First-principles data

Task: estimate the optB88-vdW result for CoCu (space group P3m1) (+0.75% isotropic strain within the (0001) plane).
Answer: density of states within about 0.2 eV of the Fermi level 0.744 states/eV per atom, spin polarisation near the Fermi level -54.43 %, largest spin moment on one atom 1.571 μB, energy relative to the unstrained cell 0.923 meV/atom and mean in-plane stress, positive in tension 2.516 GPa

Q: What does PBE give for TiCoMoAl (space group F-43m) (cell parameters taken from TiWMoAl)?
A: The density of states within about 0.2 eV of the Fermi level is 1.033 states/eV per atom, the spin polarisation near the Fermi level is -11.17 %, the largest spin moment on one atom is 1.558 μB, the Drude plasma energy (mean over directions) is 3.833 eV and the resistivity times mean free path, ρλ (mean over directions) is 10.11 10⁻¹⁶ Ω m².

Q: What does PBE give for ordered Ta0.5Nb0.5C (space group R-3m) (cell parameters taken from HfNbC2)?
A: The density of states within about 0.2 eV of the Fermi level is 0.365 states/eV per atom and the mean Fermi velocity is 6.990 10⁵ m/s.

Task: estimate the LDA result for PtNi3Al4 (space group R3) (remark: doubtful).
Answer: density of states within about 0.2 eV of the Fermi level 0.249 states/eV per atom

Task: estimate the PBEsol result for Mn2AlAs3 (space group P-6m2) (external pressure of 9 GPa).
Answer: density of states within about 0.2 eV of the Fermi level 0.669 states/eV per atom

Q: What does AM05 give for L12 LaSn3 (space group Pm-3m)?
A: The density of states within about 0.2 eV of the Fermi level is 0.580 states/eV per atom.

Task: estimate the WC result for Co2PtNiSi4 (space group Pm) (-0.5% isotropic strain within the (001) plane).
Answer: density of states within about 0.2 eV of the Fermi level 0.255 states/eV per atom

Task: estimate the revTPSS result for Pd3Sn (space group P-6m2) (+1.2% isotropic strain within the (0001) plane) (remark: doubtful).
Answer: density of states within about 0.2 eV of the Fermi level 0.681 states/eV per atom

Task: estimate the PBE result for Ca2LaNbO6 (space group P4/mmm).
Answer: density of states within about 0.2 eV of the Fermi level 0.179 states/eV per atom

Task: estimate the PBEsol result for TaVF (space group Cm) (+3% equibiaxial strain in (001), other strain components zero).
Answer: density of states within about 0.2 eV of the Fermi level 0.709 states/eV per atom, mean Fermi velocity 3.059 10⁵ m/s, energy relative to the unstrained cell 22.73 meV/atom and mean in-plane stress, positive in tension 8.309 GPa

Task: estimate the r2SCAN result for TaW (space group Cmme).
Answer: density of states within about 0.2 eV of the Fermi level 0.688 states/eV per atom and mean Fermi velocity 5.995 10⁵ m/s

Task: estimate the PBE result for HfZrVN3 (space group Imm2) (-2% biaxial strain in the (001) plane).
Answer: density of states within about 0.2 eV of the Fermi level 0.414 states/eV per atom, spin polarisation near the Fermi level 19.93 % and largest spin moment on one atom 1.220 μB

Q: What does PBEsol give for FeCo2 (space group C2/m) (+0.75% uniaxial deformation along [001])?
A: The density of states within about 0.2 eV of the Fermi level is 0.943 states/eV per atom, the spin polarisation near the Fermi level is -51.41 %, the largest spin moment on one atom is 2.457 μB, the energy relative to the unstrained cell is 0.515 meV/atom and the uniaxial stress, positive in tension is 1.905 GPa.

Q: What does PBEsol give for Be4ReGa (space group F-43m) (+1% uniaxial deformation along [111])?
A: The density of states within about 0.2 eV of the Fermi level is 0.532 states/eV per atom and the uniaxial stress, positive in tension is 0.690 GPa.

Q: What does PBEsol give for MoHfS4 (space group Cmmm)?
A: The density of states within about 0.2 eV of the Fermi level is 0.723 states/eV per atom.

Q: What does rSCAN give for Ca3In (space group Fm-3m)?
A: The density of states within about 0.2 eV of the Fermi level is 0.656 states/eV per atom and the mean Fermi velocity is 4.286 10⁵ m/s.